Relaxed structures from a DFT study of Ga on Al's site near the interface of Al2O3 on GaN(0001)

They can include metastable forms and reference structures, such as a clean host or a free molecule. Learned potentials proposed many of the starting structures, and made any amorphous part.

A periodic cell (Al51Ga76H4N75O79, charge -1, net moment 1 μB), relaxed in r2SCAN:
285
Lattice="11.4785 0 0 -0.4415 11.47 0 -0.3313 -0.3754 23.6772" pbc="T T T"
N 5.563 3.273 0.005
N 0.786 10.106 0.045
N 2.505 4.024 0.066
N 7.836 5.535 0.072
N 6.951 8.588 0.148
N 6.533 0.197 0.236
N 0.316 1.709 0.202
N 8.705 2.507 0.184
N 10.941 4.809 0.157
N 4.73 6.288 0.185
N 3.892 9.38 0.205
N 1.672 7.079 0.264
N 10.04 7.852 0.295
N 9.15 10.895 0.284
Ga 5.153 1.509 0.679
Ga 2.141 2.214 0.688
Ga 7.326 3.774 0.702
Ga 2.533 10.646 0.748
Ga 8.304 0.748 0.846
Ga 10.455 3.028 0.788
Ga 4.281 4.491 0.758
Ga 1.215 5.257 0.807
Ga 9.56 6.029 0.814
Ga 6.536 6.788 0.781
Ga 3.467 7.592 0.83
Ga 0.331 8.378 0.839
Ga 5.66 9.855 0.825
Ga 10.949 11.356 0.796
Ga 8.677 9.111 0.876
N 5.177 1.459 2.675
N 2.103 2.218 2.672
N 10.495 2.99 2.743
N 7.379 3.754 2.705
N 4.29 4.51 2.727
N 6.517 6.812 2.745
N 2.532 10.639 2.717
N 10.947 11.39 2.747
N 8.281 0.705 2.786
N 1.219 5.28 2.754
N 9.602 6.034 2.767
N 3.426 7.581 2.769
N 0.346 8.346 2.777
N 8.714 9.105 2.811
N 5.64 9.875 2.768
Ga 3.423 0.954 3.343
Ga 5.625 3.234 3.341
Ga 6.502 0.203 3.37
Ga 0.346 1.712 3.362
Ga 8.714 2.5 3.372
Ga 2.535 3.989 3.366
Ga 10.932 4.767 3.393
Ga 7.828 5.521 3.37
Ga 4.751 6.29 3.365
Ga 1.663 7.059 3.4
Ga 10.049 7.821 3.394
Ga 6.949 8.59 3.41
Ga 3.862 9.376 3.375
Ga 0.787 10.129 3.405
Ga 9.171 10.899 3.398
N 6.513 0.192 5.324
N 3.418 0.945 5.308
N 0.343 1.7 5.324
N 8.734 2.478 5.334
N 5.635 3.233 5.304
N 2.532 3.991 5.328
N 10.937 4.759 5.35
N 7.843 5.528 5.324
N 4.753 6.299 5.321
N 1.658 7.051 5.35
N 10.057 7.818 5.348
N 3.862 9.366 5.329
N 6.961 8.599 5.356
N 0.779 10.114 5.352
N 9.18 10.89 5.352
Ga 4.308 4.507 5.931
Ga 11.385 -0.076 5.997
Ga 8.284 0.69 5.966
Ga 5.181 1.456 5.954
Ga 2.098 2.208 5.979
Ga 10.503 2.97 5.981
Ga 7.401 3.745 5.954
Ga 1.219 5.268 5.993
Ga 9.606 6.033 5.972
Ga 6.525 6.805 5.956
Ga 3.426 7.576 5.957
Ga 0.34 8.329 5.992
Ga 8.742 9.102 5.98
Ga 5.629 9.88 5.965
Ga 2.54 10.638 5.977
N 8.292 0.671 7.921
N 5.175 1.453 7.902
N 2.095 2.201 7.94
N 10.517 2.953 7.943
N 7.414 3.74 7.905
N 4.313 4.512 7.875
N 9.607 6.023 7.922
N 6.539 6.815 7.9
N 3.424 7.577 7.906
N 0.347 8.315 7.946
N 8.765 9.094 7.931
N 5.63 9.886 7.913
N 2.531 10.631 7.927
N -0.077 -0.095 7.955
N 1.216 5.262 7.964
Ga 8.736 2.454 8.547
Ga 5.636 3.237 8.511
Ga 2.571 3.98 8.546
Ga 4.766 6.301 8.491
Ga 6.977 8.618 8.517
Ga 3.861 9.366 8.546
Ga 6.512 0.206 8.565
Ga 3.422 0.933 8.586
Ga 0.347 1.67 8.633
Ga 10.904 4.748 8.583
Ga 7.842 5.526 8.56
Ga 1.675 7.057 8.582
Ga 10.066 7.789 8.59
Ga 0.79 10.085 8.619
Ga 9.192 10.883 8.588
N 5.64 3.253 10.436
N 4.781 6.315 10.411
N 6.991 8.662 10.445
N 6.494 0.249 10.515
N 3.404 0.922 10.537
N 8.744 2.45 10.483
N 2.606 3.973 10.504
N 7.819 5.525 10.52
N 10.075 7.75 10.542
N 3.854 9.374 10.485
N 9.214 10.887 10.537
N 0.347 1.632 10.625
N 10.881 4.739 10.554
N 1.7 7.026 10.563
N 0.805 10.018 10.582
Ga 1.229 5.211 11.01
Ga 7.4 3.713 11.07
Ga 4.382 4.551 11.076
Ga 6.514 6.86 11.062
Ga 3.492 7.583 11.091
Ga 8.774 9.104 11.093
Ga 5.636 9.917 11.061
Ga 8.284 0.673 11.193
Ga 5.148 1.522 11.174
Ga 2.128 2.209 11.201
Ga 10.478 2.925 11.151
Ga 2.54 10.614 11.217
Ga 9.541 6.012 11.274
Ga 0.344 8.235 11.264
Ga -0.509 11.27 11.305
H 8.326 0.649 12.735
O 1.113 5.013 12.835
O 6.592 7.361 12.821
O 4.79 1.948 12.939
O 7.335 3.34 12.891
O 4.781 4.771 12.917
O 3.888 7.497 12.888
O 9.077 8.946 12.915
O 5.349 9.981 12.876
O 1.847 2.435 13.031
O 10.398 2.99 13.076
O 9.045 6.107 13.123
O -0.24 10.697 13.09
O 2.566 10.85 13.098
O 0.243 7.847 13.171
Al 8.152 7.643 13.655
Al 5.615 3.299 13.758
Al 0.515 3.567 13.801
Al 5.312 8.36 13.806
Al 8.75 2.861 13.915
Al 4.028 6.053 13.919
Al 0.838 6.357 13.947
Al 4.179 10.87 13.936
Al 10.575 9.193 14.068
Al 1.115 11.19 14.309
Al 2.846 2.407 14.523
O -0.286 5.199 14.812
O 2.433 6.185 14.759
O 6.966 8.585 14.828
O 8.702 1.324 14.862
Al 9.347 5.705 14.912
O 5.508 0.486 14.999
O 4.136 3.588 15.001
O 4.267 9.404 14.969
O 0.366 0.874 15.116
O 5.083 6.843 15.058
O 9.671 7.608 15.068
O 3.004 0.753 15.239
O 6.66 2.951 15.235
O 8.99 3.991 15.195
O 0.723 9.683 15.244
O 9.439 10.202 15.219
O 1.393 3.143 15.341
Al 10.159 0.443 15.482
Al 7.019 1.158 15.607
O 7.521 5.903 15.598
Al 7.956 9.582 15.93
Al 6.51 7.277 16.116
Al 7.469 4.201 16.293
Al 4.471 0.837 16.499
Al 2.407 6.479 16.511
O 7.172 11.009 16.494
Al -0.154 5.026 16.626
Al 0.616 1.956 16.69
Al 4.322 3.957 16.736
Al 4.082 9.14 16.658
O 2.591 8.207 16.831
O 9.735 5.82 16.911
O 0.729 6.488 16.862
Al 1.006 9.123 16.889
Al 9.661 7.603 16.978
O 7.974 8.178 17.024
O 10.499 1.013 17.102
O 6.122 1.401 17.213
O 3.794 2.362 17.295
O 5.337 8.039 17.346
O 5.895 4.531 17.362
O 3.209 5.204 17.425
O 10.81 8.879 17.411
O 0.142 3.545 17.464
O 3.969 10.739 17.45
O 8.445 3.906 17.802
Al 7.047 0.215 18.022
O 1.523 1.4 18.21
O 1.589 9.849 18.488
Al 9.054 5.441 18.651
Al 10.102 0.653 18.795
O 8.37 0.981 18.766
Al 3.249 2.309 18.981
O 9.705 7.224 18.968
Al 5.078 7.68 19.07
Al 10.268 9.274 19.091
O 8.662 9.975 19.054
Al 5.876 4.664 19.196
O 5.866 10.681 19.241
Al 1.55 -0.052 19.257
Ga 8.532 2.753 19.262
Al 0.226 3.462 19.307
O -0.61 10.975 19.306
O 2.107 3.674 19.407
O 10.693 4.983 19.39
Al 2.914 5.308 19.383
O 4.632 6.019 19.424
O 3.732 8.785 19.434
Al 4.072 10.616 19.376
O 10.425 2.262 19.508
O 1.666 6.631 19.451
O 3.419 0.592 19.623
O 4.793 3.291 19.683
O 7.519 5.275 19.726
Al 1.934 8.425 19.663
Al -0.199 6.656 19.808
Al 7.185 9.663 19.82
O 6.498 8.086 19.952
O 0.111 8.487 20.068
O 1.595 -0.29 21.15
O 0.487 3.644 21.311
O 3.035 5.153 21.316
O 3.969 10.606 21.345
O 6.667 2.054 21.454
O 2.021 8.637 21.487
O 9.306 0.718 21.562
O 3.382 2.293 21.561
Al 5.203 2.963 21.571
O 5.793 4.788 21.558
O 10.763 6.326 21.55
O 7.319 9.76 21.586
Al 3.174 0.461 21.684
O 8.929 3.915 21.665
Al 7.583 5.174 21.684
O 10.037 9.287 21.729
Al 2.193 3.654 21.827
O 8.018 6.948 21.752
O 4.825 7.655 21.761
Al 0.457 9.599 21.767
Al 6.635 8.108 21.874
Al 8.321 2.106 21.962
Al 10.591 4.535 21.955
Al 4.465 5.913 21.998
Al 3.647 8.998 22.027
Al 9.627 7.557 22.142
Al 8.8 10.572 22.11
H 6.242 -0.195 22.892
H -0.092 1.311 22.858
H 1.342 6.73 22.921
N 3.087 0.527 23.661

A periodic cell (Al51Ga76H4N75O79), relaxed in r2SCAN:
285
Lattice="11.4785 0 0 -0.4415 11.47 0 -0.3313 -0.3754 23.6772" pbc="T T T"
N 2.552 4.003 0.032
N 0.803 10.096 0.042
N 10.986 4.798 0.14
N 7.882 5.508 0.054
N 6.98 8.567 0.126
N 6.569 0.171 0.214
N 0.346 1.695 0.196
N 8.744 2.488 0.183
N 4.765 6.274 0.167
N 3.915 9.371 0.189
N 1.702 7.069 0.251
N 10.063 7.838 0.285
N 9.171 10.878 0.278
Ga 5.187 1.48 0.652
Ga 2.171 2.204 0.684
Ga 7.374 3.761 0.709
Ga 4.34 4.457 0.695
Ga 2.554 10.635 0.743
Ga 10.511 3.024 0.8
Ga 1.266 5.244 0.796
Ga 9.606 6.016 0.812
Ga 6.571 6.771 0.766
Ga 3.494 7.579 0.823
Ga 0.357 8.363 0.835
Ga 5.684 9.827 0.819
Ga 10.972 11.343 0.799
Ga 8.333 0.721 0.853
Ga 8.701 9.091 0.876
N 5.206 1.449 2.643
N 2.128 2.207 2.661
N 10.522 2.98 2.739
N 7.406 3.74 2.689
N 4.331 4.483 2.672
N 1.253 5.267 2.739
N 6.547 6.796 2.725
N 2.555 10.627 2.707
N 10.968 11.38 2.744
N 8.304 0.694 2.78
N 9.631 6.02 2.759
N 3.453 7.566 2.757
N 0.37 8.334 2.77
N 8.737 9.093 2.805
N 5.663 9.86 2.756
Ga 3.449 0.943 3.333
Ga 5.651 3.217 3.334
Ga 2.573 3.977 3.349
Ga 4.779 6.269 3.344
Ga 6.524 0.189 3.364
Ga 0.374 1.699 3.365
Ga 8.742 2.488 3.374
Ga 10.966 4.758 3.394
Ga 7.856 5.511 3.366
Ga 1.689 7.048 3.396
Ga 10.074 7.81 3.395
Ga 6.971 8.575 3.407
Ga 3.884 9.362 3.371
Ga 0.81 10.117 3.404
Ga 9.195 10.885 3.402
N 6.529 0.184 5.314
N 3.438 0.938 5.296
N 0.362 1.693 5.322
N 8.753 2.471 5.327
N 5.653 3.223 5.291
N 2.556 3.984 5.31
N 10.958 4.751 5.345
N 7.862 5.519 5.314
N 4.771 6.286 5.301
N 1.676 7.043 5.343
N 10.075 7.81 5.344
N 6.978 8.589 5.349
N 3.878 9.358 5.322
N 0.796 10.107 5.348
N 9.197 10.882 5.349
Ga 4.326 4.499 5.929
Ga -0.075 -0.083 6
Ga 8.3 0.682 5.964
Ga 5.197 1.447 5.953
Ga 2.119 2.202 5.975
Ga 10.522 2.963 5.983
Ga 7.418 3.738 5.952
Ga 1.241 5.259 5.99
Ga 9.624 6.026 5.971
Ga 6.54 6.795 5.95
Ga 3.445 7.566 5.951
Ga 0.357 8.323 5.993
Ga 8.758 9.093 5.98
Ga 5.644 9.871 5.962
Ga 2.556 10.631 5.976
N 8.302 0.669 7.916
N 5.184 1.449 7.9
N 2.105 2.199 7.935
N 10.526 2.95 7.943
N 7.422 3.737 7.898
N 4.32 4.508 7.871
N 9.616 6.02 7.919
N 6.548 6.81 7.894
N 3.435 7.573 7.901
N 0.356 8.314 7.947
N 8.774 9.091 7.929
N 5.638 9.881 7.909
N 2.539 10.63 7.926
N -0.066 -0.095 7.957
N 1.228 5.257 7.961
Ga 8.743 2.452 8.546
Ga 5.645 3.235 8.509
Ga 4.775 6.297 8.49
Ga 6.986 8.613 8.514
Ga 3.868 9.364 8.546
Ga 6.523 0.201 8.559
Ga 3.429 0.932 8.591
Ga 0.359 1.671 8.637
Ga 2.579 3.975 8.551
Ga 10.913 4.746 8.581
Ga 7.85 5.522 8.559
Ga 1.684 7.055 8.579
Ga 10.074 7.787 8.591
Ga 0.799 10.085 8.626
Ga 9.201 10.882 8.587
N 5.642 3.257 10.432
N 4.783 6.316 10.412
N 6.995 8.66 10.444
N 6.502 0.244 10.507
N 3.402 0.928 10.545
N 8.74 2.452 10.481
N 2.603 3.972 10.514
N 7.819 5.525 10.519
N 10.075 7.752 10.545
N 3.851 9.379 10.489
N 9.218 10.89 10.538
N 0.351 1.641 10.634
N 10.879 4.741 10.553
N 1.698 7.029 10.563
N 0.803 10.024 10.594
Ga 1.226 5.214 11.009
Ga 10.472 2.928 11.147
Ga 7.398 3.715 11.076
Ga 4.381 4.552 11.075
Ga 6.516 6.861 11.062
Ga 3.491 7.584 11.086
Ga 8.777 9.108 11.093
Ga 5.64 9.915 11.053
Ga 8.286 0.675 11.192
Ga 5.16 1.518 11.161
Ga 2.129 2.214 11.231
Ga 2.538 10.622 11.232
Ga 9.538 6.014 11.274
Ga 0.343 8.24 11.263
Ga -0.51 11.282 11.311
H 8.333 0.668 12.735
O 1.088 5.032 12.837
O 6.587 7.367 12.825
O 4.837 1.914 12.927
O 7.322 3.36 12.903
O 4.747 4.76 12.926
O 3.874 7.491 12.886
O 9.072 8.964 12.923
O 5.353 9.975 12.871
O 1.811 2.45 13.072
O 10.366 3 13.077
O 9.026 6.116 13.126
O -0.259 10.749 13.113
O 2.551 10.88 13.121
O 0.225 7.878 13.18
Al 5.586 3.293 13.75
Al 8.146 7.66 13.657
Al 0.461 3.601 13.801
Al 5.298 8.35 13.799
Al 8.728 2.859 13.919
Al 3.995 6.052 13.922
Al 0.807 6.38 13.942
Al 4.181 10.862 13.911
Al 10.56 9.232 14.07
Al 1.081 11.236 14.338
Al 2.742 2.453 14.606
O -0.33 5.222 14.799
O 2.398 6.203 14.768
O 6.947 8.584 14.842
O 8.65 1.332 14.883
Al 9.31 5.704 14.911
O 5.448 0.478 15.019
O 4.079 3.589 15.016
O 4.242 9.396 14.952
O 5.062 6.834 15.057
O 9.637 7.6 15.092
O 0.292 0.882 15.208
O 6.606 2.96 15.248
O 8.963 3.982 15.218
O 9.404 10.203 15.241
O 2.913 0.801 15.296
O 0.69 9.718 15.257
O 1.283 3.195 15.382
Al 10.08 0.441 15.552
Al 6.962 1.169 15.609
O 7.499 5.896 15.628
Al 7.923 9.582 15.952
Al 6.482 7.275 16.116
Al 7.44 4.192 16.302
Al 4.405 0.847 16.5
Al 2.363 6.488 16.52
O 7.155 11.029 16.521
Al -0.173 4.983 16.601
Al 4.041 9.138 16.636
Al 4.291 3.965 16.744
Al 0.504 1.944 16.755
O 2.535 8.223 16.844
O 9.709 5.787 16.935
O 0.697 6.437 16.898
Al 0.972 9.174 16.899
Al 9.635 7.589 16.993
O 7.948 8.184 17.055
O 10.381 0.989 17.197
O 6.058 1.411 17.217
O 3.735 2.379 17.321
O 5.301 8.048 17.335
O 5.869 4.547 17.367
O 3.194 5.226 17.433
O 10.784 8.88 17.43
O 3.927 10.737 17.435
O 0.03 3.522 17.506
O 8.382 3.85 17.858
Al 6.979 0.227 18.026
O 1.399 1.479 18.325
O 1.55 9.9 18.498
Al 9.089 5.409 18.652
Al 9.95 0.634 18.902
O 8.204 1.046 18.892
Al 3.236 2.333 19.019
O 9.678 7.205 18.981
O 8.646 10.074 19.041
Al 5.061 7.706 19.059
Al 10.258 9.322 19.099
Al 5.848 4.709 19.182
O 5.825 10.652 19.228
Al 1.501 -0.017 19.301
Al 0.177 3.405 19.331
Al 4.026 10.616 19.344
Ga 8.356 2.797 19.362
O 2.106 3.704 19.424
O 10.697 4.972 19.438
Al 2.886 5.342 19.372
O 4.623 6.041 19.421
O 1.655 6.659 19.448
O 3.706 8.794 19.425
O -0.657 11.022 19.375
O 3.389 0.599 19.597
O 10.218 2.321 19.591
O 4.839 3.292 19.669
Al 1.912 8.45 19.653
O 7.557 5.113 19.759
Al -0.201 6.666 19.794
Al 7.17 9.657 19.79
O 6.519 8.061 19.913
O 0.096 8.504 20.054
O 7.029 2.438 21.041
O 1.59 -0.269 21.175
O 0.509 3.569 21.306
O 3.035 5.174 21.305
O 3.973 10.627 21.328
O 9.312 0.681 21.543
O 3.447 2.294 21.511
Al 5.314 3.01 21.485
O 5.801 4.83 21.548
O 2.021 8.66 21.474
O 9.025 3.901 21.618
O 10.816 6.337 21.555
O 7.32 9.745 21.557
Al 3.181 0.469 21.685
Al 7.613 5.138 21.711
O 8.04 6.917 21.72
O 4.836 7.673 21.733
O 10.035 9.272 21.721
Al 2.232 3.642 21.786
Al 0.459 9.605 21.775
Al 10.666 4.548 21.935
Al 6.655 8.085 21.853
Al 8.498 2.137 22.014
Al 4.464 5.936 21.984
Al 3.653 9.012 22.01
Al 9.646 7.539 22.135
Al 8.802 10.538 22.112
H 6.281 -0.275 22.872
H -0.044 1.298 22.852
H 1.369 6.725 22.908
N 3.113 0.522 23.648
N 5.333 2.843 23.562

A periodic cell (Al51Ga76H4N75O79, charge -2), relaxed in r2SCAN:
285
Lattice="11.4785 0 0 -0.4415 11.47 0 -0.3313 -0.3754 23.6772" pbc="T T T"
N 7.854 5.5 0.026
N 0.789 10.09 0.027
N 8.731 2.461 0.102
N 2.518 4.008 0.064
N 10.945 4.788 0.124
N 6.954 8.557 0.147
N 6.532 0.175 0.223
N 0.328 1.691 0.179
N 4.741 6.268 0.168
N 1.677 7.064 0.243
N 3.899 9.366 0.187
N 10.038 7.837 0.288
N 9.149 10.893 0.281
Ga 5.152 1.488 0.67
Ga 2.151 2.196 0.698
Ga 7.344 3.741 0.676
Ga 4.304 4.467 0.75
Ga 2.538 10.632 0.747
Ga 10.466 3.008 0.772
Ga 1.219 5.244 0.802
Ga 9.566 6.008 0.807
Ga 6.549 6.752 0.778
Ga 3.472 7.575 0.824
Ga 0.337 8.36 0.834
Ga 5.662 9.833 0.831
Ga 10.962 11.342 0.799
Ga 8.291 0.736 0.852
Ga 8.676 9.088 0.89
N 5.175 1.446 2.655
N 2.102 2.204 2.665
N 10.49 2.974 2.718
N 7.384 3.733 2.669
N 4.297 4.492 2.707
N 1.218 5.266 2.739
N 6.521 6.79 2.731
N 2.531 10.625 2.705
N 10.943 11.377 2.737
N 8.276 0.695 2.775
N 9.599 6.019 2.751
N 3.427 7.565 2.755
N 0.343 8.333 2.765
N 8.712 9.094 2.808
N 5.639 9.858 2.762
Ga 3.423 0.94 3.344
Ga 5.629 3.217 3.337
Ga 6.496 0.19 3.373
Ga 0.344 1.7 3.361
Ga 8.714 2.488 3.376
Ga 2.539 3.977 3.362
Ga 10.931 4.751 3.389
Ga 7.829 5.499 3.369
Ga 4.753 6.273 3.363
Ga 1.662 7.046 3.397
Ga 10.048 7.805 3.397
Ga 6.946 8.571 3.414
Ga 3.86 9.36 3.378
Ga 0.786 10.115 3.405
Ga 9.168 10.888 3.404
N 6.506 0.18 5.322
N 3.415 0.934 5.304
N 0.335 1.691 5.319
N 8.725 2.468 5.332
N 5.633 3.222 5.298
N 2.53 3.982 5.32
N 10.93 4.747 5.341
N 7.835 5.514 5.32
N 4.749 6.287 5.316
N 1.652 7.041 5.343
N 10.049 7.806 5.345
N 3.857 9.354 5.328
N 0.771 10.103 5.347
N 6.953 8.586 5.355
N 9.169 10.88 5.35
Ga 4.304 4.496 5.934
Ga 11.376 -0.086 5.995
Ga 8.274 0.68 5.975
Ga 5.175 1.446 5.956
Ga 2.092 2.199 5.976
Ga 10.494 2.962 5.982
Ga 7.393 3.735 5.966
Ga 1.212 5.258 5.989
Ga 9.598 6.021 5.974
Ga 6.518 6.794 5.961
Ga 3.42 7.564 5.957
Ga 0.332 8.318 5.993
Ga 8.732 9.091 5.984
Ga 5.622 9.87 5.971
Ga 2.532 10.627 5.977
N 8.273 0.667 7.933
N 5.161 1.45 7.908
N 2.082 2.195 7.941
N 10.498 2.951 7.946
N 7.395 3.737 7.923
N 4.303 4.508 7.883
N 9.591 6.017 7.928
N 6.526 6.815 7.909
N 3.411 7.571 7.908
N 0.33 8.308 7.949
N 8.747 9.089 7.937
N 5.617 9.886 7.923
N 2.517 10.623 7.929
N -0.095 -0.101 7.952
N 1.201 5.258 7.962
Ga 5.617 3.229 8.524
Ga 2.555 3.978 8.539
Ga 4.753 6.3 8.495
Ga 6.961 8.618 8.529
Ga 3.849 9.359 8.545
Ga 6.493 0.206 8.579
Ga 3.41 0.924 8.582
Ga 0.328 1.665 8.622
Ga 8.722 2.449 8.555
Ga 10.892 4.744 8.586
Ga 7.827 5.528 8.571
Ga 1.662 7.051 8.581
Ga 10.049 7.784 8.593
Ga 0.772 10.08 8.614
Ga 9.176 10.877 8.589
N 4.765 6.324 10.423
N 6.459 0.263 10.542
N 3.386 0.912 10.546
N 8.726 2.447 10.501
N 5.612 3.244 10.467
N 2.591 3.971 10.504
N 7.797 5.532 10.543
N 6.968 8.67 10.468
N 3.84 9.371 10.488
N 9.196 10.883 10.542
N 0.317 1.622 10.62
N 10.861 4.738 10.571
N 1.685 7.021 10.575
N 10.05 7.748 10.552
N 0.782 10.011 10.584
Ga 1.211 5.206 11.006
Ga 7.381 3.716 11.06
Ga 4.359 4.564 11.074
Ga 6.493 6.873 11.08
Ga 3.472 7.587 11.096
Ga 8.757 9.105 11.1
Ga 5.609 9.93 11.079
Ga 8.264 0.666 11.196
Ga 5.1 1.527 11.204
Ga 2.093 2.201 11.151
Ga 10.466 2.923 11.15
Ga 2.519 10.598 11.204
Ga 9.524 6.015 11.287
Ga 0.323 8.228 11.255
Ga -0.527 11.262 11.302
H 8.295 0.609 12.733
O 1.115 4.996 12.848
O 7.308 3.344 12.892
O 4.804 4.814 12.916
O 6.557 7.392 12.853
O 3.872 7.529 12.905
O 9.053 8.955 12.937
O 5.303 10.024 12.897
O 4.653 2.017 13.016
O 1.84 2.399 12.99
O 10.417 2.988 13.112
O -0.268 10.68 13.107
O 2.538 10.807 13.091
O 9.013 6.129 13.162
O 0.205 7.828 13.17
Al 8.116 7.666 13.67
Al 5.615 3.356 13.762
Al 0.576 3.524 13.774
Al 5.277 8.414 13.812
Al 8.748 2.916 13.896
Al 4.038 6.082 13.918
Al 0.842 6.359 13.929
Al 4.127 10.922 13.983
Al 10.556 9.172 14.073
Al 1.128 11.08 14.291
Al 3.003 2.345 14.354
O 8.687 1.351 14.778
O 2.433 6.197 14.754
O -0.273 5.256 14.864
Al 9.358 5.749 14.926
O 6.953 8.642 14.861
O 5.59 0.482 15.001
O 4.146 3.636 14.99
O 4.25 9.443 14.998
O 5.064 6.876 15.089
O 9.637 7.643 15.116
O 3.145 0.706 15.169
O 0.481 0.755 15.173
O 6.653 2.99 15.239
O 8.959 4.041 15.195
O 0.709 9.572 15.233
O 9.447 10.261 15.219
Al 10.201 0.51 15.342
O 1.474 3.097 15.294
Al 7.057 1.192 15.6
O 7.523 5.977 15.664
Al 7.963 9.659 15.936
Al 6.489 7.347 16.134
Al 7.426 4.262 16.274
Al 4.535 0.86 16.494
Al 2.452 6.527 16.486
Al 0.726 2.013 16.595
O 7.266 11.106 16.571
Al 4.311 3.979 16.717
Al -0.121 5.163 16.659
Al 4.089 9.191 16.686
O 10.422 1.484 16.794
O 0.75 6.659 16.852
O 2.637 8.228 16.856
Al 0.958 8.984 16.878
O 9.743 5.858 16.97
Al 9.596 7.639 17.023
O 7.955 8.3 17.09
O 6.173 1.46 17.215
O 3.83 2.373 17.277
O 5.888 4.553 17.36
O 3.186 5.223 17.408
O 5.341 8.084 17.368
O 10.736 8.924 17.44
O 0.141 3.636 17.47
O 4.004 10.784 17.475
O 8.43 3.906 17.779
Ga 9.527 2.504 17.975
Al 7.141 0.361 18.087
O 1.552 1.398 18.103
O 1.542 9.829 18.451
Al 9.043 5.415 18.711
O 8.48 1.166 18.795
Al 3.3 2.316 18.965
O 9.673 7.239 19.017
Al 5.069 7.689 19.076
Al 10.27 9.327 19.121
Al 1.544 -0.031 19.176
Al 5.882 4.649 19.195
O 5.911 10.793 19.265
O -0.625 11.041 19.289
Al 0.325 3.505 19.359
O 2.151 3.682 19.359
O 10.707 4.986 19.401
Al 2.921 5.331 19.376
O 4.635 6.021 19.401
O 1.658 6.647 19.446
O 3.743 8.825 19.421
O 8.686 10.13 19.363
Al 4.1 10.661 19.378
O 10.6 2.216 19.5
O 3.401 0.6 19.598
Al 1.939 8.454 19.647
Al 9.881 0.527 19.686
O 4.811 3.273 19.663
O 7.517 5.24 19.713
Al -0.21 6.681 19.826
O 6.5 8.1 19.942
Al 7.122 9.688 19.873
O 0.107 8.508 20.076
O 1.583 -0.29 21.116
O 6.731 2.093 21.325
O 0.531 3.662 21.29
O 3.04 5.151 21.295
O 3.977 10.622 21.326
O 9.334 0.642 21.413
O 3.393 2.29 21.534
O 5.793 4.78 21.521
O 10.765 6.317 21.549
O 2.037 8.648 21.464
Al 5.236 2.942 21.555
O 8.957 3.865 21.564
O 7.241 9.766 21.638
Al 3.156 0.461 21.677
Al 7.591 5.141 21.66
O 8.015 6.931 21.724
O 4.822 7.645 21.731
O 10.021 9.269 21.73
Al 0.474 9.595 21.77
Al 8.341 2.14 21.898
Al 2.228 3.652 21.857
Al 10.599 4.521 21.933
Al 6.625 8.076 21.898
Al 4.47 5.9 21.994
Al 3.658 9.006 22.018
Al 9.62 7.534 22.146
Al 8.765 10.488 22.145
H -0.029 1.293 22.835
H 6.237 -0.233 22.879
H 1.347 6.715 22.9
N 3.085 0.512 23.637
N 5.252 2.869 23.629
